DFT results

TiSnSb(010) surface (Fddd), 12.1 Å film | HSE12 | density of states within about 0.2 eV of the Fermi energy 0.390 states/eV per atom
Ag5ZnIn (P4/mmm), V_{Zn}^0, 28-atom cell | PBEsol | density of states within about 0.4 eV of the Fermi energy 0.334 states/eV per atom
W2S3Te (C2/m), sheet, 2 layers | HSE06+D3(BJ) | me* 0.40 m_0
LiSnAs(10-11) surface (R-3m), 3.6 Å film | LDA (remark: doubtful: it includes the strain energy of another functional's geometry) | γ_surf 0.62 J/m²